Task: estimate the r²SCAN result for ZnHg3S4 (R3m).
Answer: mean atomic volume 24.3 Å3/atom

Task: estimate the HSE06 result for Hg4 S4 Sn1 Te1 (R3m, no. 160).
Answer: heat of formation -0.08 eV/atom

Task: estimate the PBEsol result for Ti3NbRu4 (P4/mmm).
Answer: density of states within about 0.2 eV of the Fermi energy 0.492 states/eV per atom

Q: What does HISS give for Mo5 Sn1 (Cmmm, no. 65) (keeping the Ta5Sn lattice)?
A: The density of states within about 0.2 eV of the Fermi energy is 0.702 states/eV per atom.